First-principles data

Compound	Case	Theory	Remark	Energy required to break the bond at T = 0 K [eV]
gas-phase dissociation n-C3F7 → C2F4 + CF3	parent molecule: heptafluoropropyl radical	B2GP-PLYP-D3(BJ)//ωB97X-D3(BJ)	not checked against measurements	1.73
gas-phase dissociation RuCpMe → RuCp + CH3	-	ωB97M-V//ωB97X-D3(BJ)	not checked against measurements	2.88
gas-phase dissociation AsH2(NEtMe) → AsH(NEtMe) + H	-	CCSD(T)//ωB97X-D3(BJ)	not checked against measurements	2.84
the gas-phase dissociation SnOCl → SnO + Cl	-	ωB97M-V//ωB97X-D3(BJ)	not checked against measurements	2.01
MoBr + Cl channel of gas-phase MoClBr dissociation	-	ωB97M-V//ωB97X-D3(BJ)	not checked against measurements	3.90
loss of CF3 from Si(CF3)2 to give Si(CF3) in the gas phase	-	B2GP-PLYP-D3(BJ)//ωB97X-D3(BJ)	not checked against measurements	2.86
the gas-phase dissociation TiCl3I → TiCl3 + I	-	r2SCAN-D4//ωB97X-D3(BJ)	not checked against measurements	2.69
the gas-phase dissociation WF4(NH2) → WF4 + NH2	-	r2SCAN-D4//ωB97X-D3(BJ)	not checked against measurements	3.68
gas-phase dissociation GeCl2(OMe2) → GeCl(OMe2) + Cl	-	ωB97M-V//ωB97X-D3(BJ)	not checked against measurements	4.16
the gas-phase dissociation IrClBr2 → IrClBr + Br	-	B2GP-PLYP-D3(BJ)//ωB97X-D3(BJ)	not checked against measurements	2.14
the gas-phase dissociation Sr(O2CH) → Sr + O2CH	-	CCSD(T)//ωB97X-D3(BJ)	not checked against measurements	4.79
the gas-phase dissociation Si2F6 → SiF3 + SiF3	parent molecule: hexafluorodisilane	ωB97M-V//ωB97X-D3(BJ)	not checked against measurements	3.74
the gas-phase dissociation AlMe3(py) → AlMe2(py) + CH3	py: pyridine	B2GP-PLYP-D3(BJ)//ωB97X-D3(BJ)	not checked against measurements	3.17
loss of NO from Co(CO)(NO) to give Co(CO) in the gas phase	-	CCSD(T)//ωB97X-D3(BJ)	not checked against measurements; some of this molecule's thresholds have a large triples correction	2.07
gas-phase dissociation SbEt3 → SbEt2 + C2H5	-	PBE0-D3(BJ)//ωB97X-D3(BJ)	not checked against measurements	2.29
the gas-phase dissociation TiCl4(NH3) → TiCl4 + NH3	-	B2GP-PLYP-D3(BJ)//ωB97X-D3(BJ)	not checked against measurements	0.65
Mo(CO)4 + H channel of gas-phase MoH(CO)4 dissociation	-	r2SCAN-D4//ωB97X-D3(BJ)	not checked against measurements	1.66
the gas-phase dissociation AlMe2Cl → AlMe2 + Cl	-	B2GP-PLYP-D3(BJ)//ωB97X-D3(BJ)	not checked against measurements	5.23
gas-phase dissociation CH2tBu → CH3C(CH)(CH3)2 + H	parent molecule: neopentyl radical	r2SCAN-D4//ωB97X-D3(BJ)	not checked against measurements; a ground state's spin is unsure	4.49
fragmentation of BO into boron and oxygen atoms in the vapor phase	-	PBE0-D3(BJ)//ωB97X-D3(BJ)	not checked against measurements	8.33
gas-phase dissociation iPrNH2 → (CH3)2CNH2 + H	parent molecule: isopropylamine	B2GP-PLYP-D3(BJ)//ωB97X-D3(BJ)	not checked against measurements	3.72
loss of CO from ZnCl2(CO) to give ZnCl2 in the gas phase	-	CCSD(T)//ωB97X-D3(BJ)	not checked against measurements	0.19
Sn(NH2)3 + Cl channel of gas-phase SnCl(NH2)3 dissociation	-	PBE0-D3(BJ)//ωB97X-D3(BJ)	not checked against measurements	3.85
gas-phase dissociation Li(dmae) → Li + dmae	dmae: 2-dimethylaminoethoxo	B2GP-PLYP-D3(BJ)//ωB97X-D3(BJ)	not checked against measurements	4.33